When the (301) surface of Nd2ScSi2 in P4/mbm is calculated with r²SCAN, the surface formation energy is 1.32 J m-2.
When a (001)-oriented CeMnSi surface in No. 129 is calculated with r²SCAN, the surface formation energy is 0.81 J m-2.
When the (11-2) surface of LiCdInSe3 in Cm is calculated with r²SCAN+rVV10, the surface formation energy is 0.57 J m-2.
We ran r²SCAN on the (210) surface of ZnGaGeAs3 in P2221 and found that its surface formation energy is 0.82 J m-2.